Computed values

Formula & Space group & Case & Theory & Remark & Result \\
\hline
clean Ir(111) & - & ordered monolayer of C6H6O (R-OH → RO* + ½ H2, R = phenyl) & rev-vdW-DF2 & this kind of calculation missed its lab check; at one density or more, a ring has leant over, and binds through its carbons & grafting density σ with minimum energy per molecule (σ = 3.93, 4.49 or 5.24) 3.93 molecules/nm² \\
fluorine grain-boundary diffusion along the CSL Σ5 (310)[001] symmetric tilt boundary in face-centred cubic rhodium & - & - & GGA-PBEsol & the same calculation in r2SCAN missed its lab check & relative energy of substitutional F, referenced to the most stable F state there 0.21 eV; energy difference between the substitutional F–vacancy pair on Rh sites and the most stable state of F there 1.16 eV; energy of F in the interstitial position above its ground-state configuration there 0.00 eV \\
amorphous In-Ga-O with In:Ga = 1:5 & - & O atom (of a hydroxyl; neighbours Ga at 1.87 Å (which has 5 O), Ga at 2.14 Å (5 O); H at 0.971 Å; 0.97 Å from the defect) at interstitial H (charge -1; as a hydroxyl; nearest metals Ga at 2.3 Å, Ga at 2.8 Å, Ga at 2.8 Å, Ga at 2.8 Å and Ga at 3.2 Å) & r²SCAN & such values missed their lab check; a learned potential made the glass; the structure isn't a minimum in HSE06; metals trap two of the electrons, and in HSE06 such forms are almost never as stable as charge +1; the sign means little, as η is near 1 & ¹⁷O QCC (C_Q) 6.33 MHz; electric-field-gradient (EFG) asymmetry η 0.92 \\
atomic I adsorbed on Al-terminated θ-CuAl2(001) precovered with 15.7 Al per nm² & - & 1.46 nm² of surface per periodic cell & rev-vdW-DF2 & - & shortest I–Al bond length between adsorbate and surface 2.57 Å \\
beta-Si$_{3}$N$_{4}$ (0001) (clean surface) & - & C atom (bonded to 2 H and C, and to Si of the surface) of intact adsorbed C2H4, adsorbed at an areal density of 0.67/nm² & r²SCAN ΔSCF on r²SCAN+rVV10 geometries & its lab check passed, but had no case like this; the surface is metastable, as it has a lower form & C 1s core-level binding energy (CLBE, from the surface's pre-adsorption vacuum level, aligned to one measured peak) 289.38 eV \\
wurtzite aluminum nitride & P6$_{3}$mc & Si at the Al position adjacent to O at the N position, charge +1, spin 1/2, about Cs symmetry, nucleus: N with 1 Si at 1.78 Å and 3 Al at 1.91 to 1.95 Å, 1.78 Å from the atom with the most spin & r²SCAN on HSE06 geometries & this charge is never the stable one & ¹⁴N quadrupole coupling constant e²qQ/h 0.94 MHz; net unpaired spin inside the atomic Voronoi polyhedron 0.079 electrons \\
polar orthorhombic (Pca21) ZrO$_{2}$ with Ce on 12.5% of the cation sites & - & Zr$_{28}$Ce$_{4}$O$_{64}$ SQS supercell, one configuration, matched to the polar phase's (001) plane at 0% biaxial strain, own lowest-energy orientation & HSE06 on r²SCAN+rVV10 geometries & not checked against measurements & highest occupied level relative to that of the polar Pca2_1 film, aligned at the anions 0.00 eV; conduction-band offset relative to the polar Pca21 film (anion-aligned) 0.00 eV \\
(001) face of monoclinic HfO$_{2}$, reconstructed while bare and then modified by O-to-S exchange at 8.5 per nm² & - & recoil ejection of HfS from the surface, outward-normal kick to the whole HfS group incl. shared ligands, 2 Hf-O, 3 Hf-S and 1 S-Hf bonds to the surface, Hf 1.38 Å below the highest atom, 1.06 nm² cell, 0 K, one trajectory, 15.58 eV recoil, departing fragment = kicked atoms plus ligands that stayed on them, minus any that broke away & r²SCAN molecular dynamics & - & m$_{sph}$ of the departing fragment at t = 14.91 fs 0.00 μ_B; m$_{sph}$ of the departing fragment at t = 30.39 fs 0.00 μ_B; m$_{sph}$ of the departing fragment at t = 47 fs 0.00 μ_B; m$_{sph}$ of the departing fragment at t = 61.85 fs 0.00 μ_B; m$_{sph}$ of the departing fragment at t = 82.85 fs 0.00 μ_B; m$_{sph}$ of the departing fragment at t = 103.84 fs 0.00 μ_B \\
short-circuited ZrB$_{2}$(0001)/Zn$_{0.67}$Mg$_{0.33}$O(0001)/ZrB$_{2}$(0001) capacitor with a wurtzite film and B-terminated electrodes & - & 8-cation-layer monodomain film, minority cations ordered in zigzag chains, sharp interfaces, AlB$_{2}$-structure ZrB$_{2}$ electrodes strained to the film lattice & LDA on r²SCAN+rVV10 geometries & not checked against measurements; carriers spilled into the film in r2SCAN+rVV10, so barriers and fields reflect a pinned band edge, not the interface & out-of-plane electric field in the film (negative when opposite to the polarization) 10.5 MV/cm \\
amorphous In-Ga-Zn oxide (In:Ga:Zn = 2:1:3) & - & O atom (bonded to 2 Ga and 1 Zn at 1.84 to 1.97 Å), defect-free, quenched sample 5 & r²SCAN with semicore states & such values missed their lab check; a learned potential made the glass & ¹⁷O QCC (C_Q) 3.08 MHz \\
amorphous InGaZnO$_{4}$ slab bearing 6.9 OH per square nanometer of surface & - & band of the O-H stretch of OH bonded to Ga and In (one mode per cell) at the reacting site after the step O-H* + AlMe3 → O-AlMe2* + CH4, cell covering 1.2 square nanometres & r²SCAN+rVV10 & one small patch, and a learned potential made the glass; the product may have lower forms & avg. bond length (stretching bonds) 0.962 Å; Cartesian IFC between the bonded atoms in the bond direction 49.9 eV/Å² \\
rutile TiO2 & P42/mnm & Hg on Ti's site, net spin 1 μB at charge +1 and 0 μB at charge 0 & DD-r²SCAN & one charge is never the lowest (negative U); depends on the cell's size & mass-weighted atomic displacement between the relaxed +1 and 0 charge states 2.11 amu^½ Å; peak atomic displacement for the +1/0 charge-state pair 0.14 Å \\
excess Ir atom in non-crystalline Ta$_{3}$N$_{5}$ & - & ε$_{F}$ = E$_{g}$/2, referenced to the VBM & PBEsol on r²SCAN geometries & not checked against measurements; a learned potential made the glass & energetically favoured charge state 3 e \\
amorphous Ga-Zn-O with Ga:Zn = 1:1 & - & O atom (bonded to 2 Ga and 2 Zn; 3.86 Å from the defect) at interstitial H (charge +1; as a hydroxyl; nearest metals Ga at 2.3 Å, Ga at 2.3 Å, Zn at 2.4 Å, Ga at 2.7 Å and Zn at 3.0 Å) & r²SCAN & such values missed their lab check; a learned potential made the glass; includes a lasting rearrangement of the glass & ¹⁷O QCC (C_Q) 3.72 MHz; electric-field-gradient (EFG) asymmetry η 0.07 \\
amorphous In-Zn-O with In:Zn = 1:1 & - & O atom (bonded to 2 In and 2 Zn at 2.08 to 2.12 Å), sample 5, generated by quenching, no defect introduced & r²SCAN with semicore states & such values missed their lab check; a learned potential made the glass & ¹⁷O QCC (C_Q) 2.49 MHz \\
α-quartz SiO2 & P3221 & Mg on Si's site next to interstitial K, in its lowest form at each charge & HSE & the supercell may bias an open shell's anisotropy; depends on the cell's size; not checked against measurements & ΔE^f (q = 0, hydrostatic, ΔV/V$_{0}$ = -1.5%) 146 meV; ΔE^f (q = 0, hydrostatic, ΔV/V$_{0}$ = +1.5%) -134 meV; ΔE$_{form}$ (-2% biaxial strain, (001) plane, q = 0) 460 meV; ΔE$_{form}$ (-1% strain, uniaxial stress ∥ [100], q = 0, most stable orientation) 41 meV; ΔE$_{form}$ (+1% strain, uniaxial stress ∥ [100], q = 0, most stable orientation) -155 meV \\
amorphous multicomponent oxide with In, Ga and Zn cations in a mole ratio of 10:1:1 & - & In atom (bonded to 5 O; 3.78 Å from the defect) at an O vacancy (charge +2; the missing O was bonded to 4 In; nearest metals In at 2.2 Å, In at 2.4 Å, In at 2.7 Å, In at 2.8 Å and In at 3.5 Å) & HSE06 on r²SCAN geometries & such values missed their lab check, which had only other elements; a learned potential made the glass & C_Q(¹¹⁵In) 204 MHz \\
dissociation of adsorbed NH$_{3}$ into adsorbed NH$_{2}$ and H on Mo(321) with 2.4 preadsorbed Cp ligands per nm² & - & 1.67 nm² of surface per periodic cell & rev-vdW-DF2 & this method missed its lab check on clean surfaces' barriers; the layer rearranges into a lower form than its reference; the layer has a lower arrangement that the search missed & E$_{a}$,rev (from separately adsorbed products) 2.08 eV \\
luzonite AlGa$_{3}$As$_{4}$ & P$\bar{4}$3m & Fe at the Al position, alloy with an ordered atomic arrangement & r²SCAN with HSE06 band edges & less sure for a partly filled d or f shell; this method missed its lab check & (0/-1) level relative to the valence band maximum 0.81 eV; (0/-1) level's depth below the conduction band minimum 0.86 eV \\
amorphous In-Ga-O with In:Ga = 3:1 & - & O atom (bonded to 4 In at 2.15 to 2.29 Å), sample 6, generated by quenching, no defect introduced & LAK on r²SCAN geometries & such values missed their lab check; a learned potential made the glass & ¹⁷O QCC (C_Q) 2.19 MHz \\
amorphous multicomponent oxide with In, Ga and Zn cations in a mole ratio of 3:1:1 & - & O atom (bonded to 3 In and 1 Ga at 1.93 to 2.30 Å), sample 5, generated by quenching, no defect introduced & r²SCAN with semicore states & such values missed their lab check; a learned potential made the glass & ¹⁷O QCC (C_Q) 1.74 MHz \\
gas-phase ligand exchange between PtCl2(CO)2 and SiF4 to form PtClF(CO)2 and SiClF3 & - & - & transition-state theory with Eckart tunneling on r²SCAN-D4//ωB97X-D3(BJ) & not checked against measurements & log10 of the high-pressure-limit rate constant (cm³ molecule⁻¹ s⁻¹) at 100 °C -32.7; log10 of the high-pressure-limit rate constant (cm³ molecule⁻¹ s⁻¹) at 200 °C -28.9; log10 of the high-pressure-limit rate constant (cm³ molecule⁻¹ s⁻¹) at 300 °C -26.4; log10 of the high-pressure-limit rate constant (cm³ molecule⁻¹ s⁻¹) at 400 °C -24.6 \\
tantalum nitride & P$\bar{6}$2m & cleavage along the (11$\bar{2}$0) plane, ε structure, separation between atomic layers 1.58 Å apart, one surface exposing N, the opposite surface exposing Ta & r²SCAN & not checked against measurements; may depend on the slab's thickness; r2SCAN probably overstates the clean faces' magnetism; the clean faces are a reconstruction, which may need heat to form & Griffith work of fracture after relaxation in a 1×1 in-plane cell (both fracture surfaces together) 4.95 J m⁻² \\
corundum (aluminum oxide) & - & Mn at the Al position, spin-polarized, total moment 4 μB at charge state 0 and 5 μB at charge state -1 & HSE & the carrier changes its orbital on the way; from an extrapolated curve; such barriers missed their lab check, and real ones can be far lower & classical h⁺ capture barrier (CCD curve crossing, q$_{initial}$ = -1) 0.75 eV \\
single layer of SnS-type SnGeSSe with Ge and Se in the upper sublayer and Sn and S in the lower sublayer & - & uniform switching path, fixed lattice constants, at the barrier top & r²SCAN+rVV10 & not checked against measurements & r(Sn–Se) at the 5-coordinate Sn site 2.67 Å; distance from 5-fold coordinated tin to the nearest sulfur atom 2.69 Å; distance from 5-coordinate Sn to its farthest S neighbor 3.30 Å; r(Ge–S) at the 5-coordinate Ge site 2.35 Å; distance from 5-fold coordinated germanium to the nearest selenium atom 2.75 Å; distance from 5-coordinate Ge to its farthest Se neighbor 3.19 Å \\
monoclinic zirconium dioxide & - & Ru at the Zr position, charge 0, spin 1, about C1 symmetry, nucleus: O with 1 Ru at 2.02 Å and 2 Zr at 2.12 to 2.18 Å, 2.02 Å from the atom with the most spin & DD-PBE0 on HSE06 geometries & - & a$_{iso}$(¹⁷O) -1.29 MHz; anisotropic part b of the ¹⁷O hyperfine interaction (A∥ = a$_{iso}$ + 2b) -5.61 MHz; quadrupolar coupling constant χ of oxygen-17 -4.90 MHz; net unpaired spin inside the atomic Voronoi polyhedron 0.056 electrons \\
freestanding (001)-oriented ZrO$_{2}$ thin film 6 cation layers thick, cut from the ferroelectric orthorhombic Pca2_1 phase & - & polar axis: c, cell: 1×2 (53 Å²), adsorbates per cell: 2 OH⁻ on the positive face and 2 H⁺ on the negative, doping per cell: 1 Hf_Zr, dopant position: outermost cation layer of the negative face & r²SCAN+rVV10 & not checked against measurements; sensitive to the arrangement of H; the k-mesh can miss a band edge & ionization energy at the positive polar face 6.80 eV; IE of the P⁻ face 5.90 eV; electron affinity of the positive polar surface 2.66 eV; EA of the negatively polarized surface 1.75 eV; calculated band gap E$_{g}$ (counting any surface states) 4.15 eV \\
zincblende SiGe & - & Nb at the Si position, atomically ordered alloy, defect with charge q = +1 & r²SCAN & such values missed their lab check; one k-point can split like atoms by about 0.3 eV; the frozen core may make Si's shifts 10 to 20% too large & ΔE$_{B}$(Si 2p) relative to the perfect crystal (initial state, mean of 3 atoms 3.2 Å from the defect centre) 0.40 eV; ΔE$_{B}$(Si 2p) relative to the perfect crystal (initial state, mean of 5 atoms 4.1 Å from the defect centre) 0.25 eV \\
rocksalt magnesium oxide & - & B at the Mg position, spin-polarized, total moment 1 μB at charge state 0 and 0 μB at charge state -1 & DD-r²SCAN & a lower electronic state was found; one vibration describes it poorly; such values missed their lab check & S (q = 0, from the q = -1 geometry) 39; 1D effective phonon energy ħΩ, charge 0, 0/-1 CCD 78 meV; S (q = -1, from the q = 0 geometry) 38; 1D effective phonon energy ħΩ, charge -1, 0/-1 CCD 50 meV; emission linewidth at 0 K for hole capture by the -1 charge state 0.57 eV \\
3C-silicon carbide & F$\bar{4}$3m & Br at the C position, N$_{defect}$ = 1e20 cm^-3, charge state +1, free-carrier scattering omitted & HSE06 (partly with r²SCAN force constants) + T-matrix and Boltzmann transport & the same calculation in r2SCAN missed its lab check on dopants that give free carriers; may not be converged in the phonon mesh; from a small supercell, whose images affect the defect strongly & κ$_{lat}$ at room temperature with the defects modeled as pure mass disorder 234 W m-1 K-1 \\
(2×1) phase of Cl-covered Ge(001) & - & reaction P(SiH3)3(g) + Cl* → P(SiH3)2* + SiH3Cl(g) (exchange with a surface group; the two bonds swap partners) at a surface Ge atom, cell cross-section 2.56 nm² parallel to the surface & ωB97M-V//r²SCAN+rVV10 & not checked against measurements & overall reaction energy, from separated reactants to separated products -0.76 eV; reaction energy from separated reactants to adsorbed products, before desorption -0.78 eV \\
gas-phase dissociation AsMe2(OiPr) → AsMe2 + OiPr & - & - & B2GP-PLYP-D3(BJ)//ωB97X-D3(BJ) & not checked against measurements & bond dissociation energy at 0 K 3.17 eV \\